With r²SCAN, we obtain for the barium lanthanum platinum oxide Ba₂LaPtO₆ [Fm-3m, No. 225] a reflection dip wavelength λ_dip of 660 nm and a dip reflectivity R_dip of 10 %.
With r²SCAN, we obtain for the lanthanum tin germanide LaSn₂Ge [P4/mmm, No. 123] a V_zz at the Ge nucleus of 13.5 ×10²¹ V/m², a Ge-site field-gradient asymmetry parameter of 0.00, a magnitude of the Ge quadrupole coupling constant of 64.1 MHz and a highest NQR transition frequency for Ge of 10.7 MHz.
With r2SCAN shifted to the HSE06 gap, we obtain for Na3BeO3 [P21/c] a computed optical absorption onset relative to E_g of 0.03 eV, an optical absorption edge at 10 μm⁻¹ (direct transitions only) of 2.55 eV, an α at 589 nm (direct transitions only) of 0.00 per μm and an ideal solar cell efficiency for a 0.5 μm thick absorber with direct absorption only of 15.8 %.
Calculations on intermetallic Ca₃Ag₄Zn₂ [C2/m, No. 12] with r²SCAN yield an atomic volume of 23 Å3/atom.
With r2SCAN+rVV10, we obtain for the strontium calcium cadmium bromide SrCa₂CdBr₈ [P2/m, No. 10] a Bader volume averaged over Sr sites of 19.4 Å^3, a Bader volume averaged over Ca sites of 13.9 Å^3, a Bader volume averaged over Cd sites of 17.2 Å^3 and a Bader volume averaged over Br sites of 40.1 Å^3.
With r²SCAN, we obtain for SrSn(IO₃)₆ [R-3, No. 148] a shortest I–O distance of 1.80 Å, a shortest Sn–O distance of 2.07 Å and a shortest Sr–O distance of 2.71 Å.
With r²SCAN, we obtain for Cu₂CdSiTeS₃ [Cm, No. 8] a V_zz at the Si nucleus of -0.28 ×10²¹ V/m², a Si-site field-gradient asymmetry parameter of 0.67, a V_zz at the Te nucleus of 37.4 ×10²¹ V/m² and a Te-site field-gradient asymmetry parameter of 0.51.
Calculations on Lu5Sn3 [P63/mcm] with r²SCAN yield a reflectance (λ = 450 nm) of 51 %, a reflectance (λ = 550 nm) of 54 %, a reflectance (λ = 633 nm) of 53 % and a reflectance (λ = 650 nm) of 52 %.